formula & symmetry & case & theory & Seebeck coefficient with 10²⁰ electrons per cm³ at 300 K from the bands alone [μV/K] & Seebeck coefficient with 10²⁰ holes per cm³ at 300 K from the bands alone [μV/K] \\
\hline
cubic InAuZr & F4̄3m & temperature: 300, doping: 20 & a constant relaxation time in r2SCAN with spin-orbit coupling & -134 & 213 \\
orthorhombic BaGe₂ (barium digermanide) & Pnma & temperature: 300, doping: 20 & a constant relaxation time in r2SCAN with spin-orbit coupling & -167 & 113 \\
Tl2ThTe3 & C2/m & temperature: 300, doping: 20 & a constant relaxation time in r2SCAN with spin-orbit coupling & -237 & 58 \\